Simulation summary

According to transition-state theory on HSE06-D3(BJ)//r2SCAN+rVV10 (no better than guessing on published processes), the initial uptake of SiHCl3 with no inhibitor on Si0.5Ge0.5(100)-(2×1), with one H on each dimer atom versus amorphous SiO2 with 4.1 OH per nm² (precursor at 10 Pa) (remark: r2SCAN+rVV10 missed its lab check on sticking probabilities; first steps on ideal surfaces, not a film's selectivity; one patch of a glass that a learned potential made; the limits are for a further step that takes 1 s or no time; the slab has a lower form; this approach missed its lab check on selectivity; uptake on H-terminated SiGe may be too high) has a lower limit of the log10 uptake rate ratio (H-terminated SiGe to SiO2) at 400 °C of -6.3, a lower limit of the log10 uptake rate ratio (H-terminated SiGe to SiO2) at 500 °C of -5.2, a lower limit of the log10 uptake rate ratio (H-terminated SiGe to SiO2) at 600 °C of -4.4, an upper bound on log10 of the uptake rate ratio of H-terminated SiGe to SiO2 at 400 °C of -4.1, an upper bound on log10 of the uptake rate ratio of H-terminated SiGe to SiO2 at 500 °C of -3.3 and an upper bound on log10 of the uptake rate ratio of H-terminated SiGe to SiO2 at 600 °C of -2.6.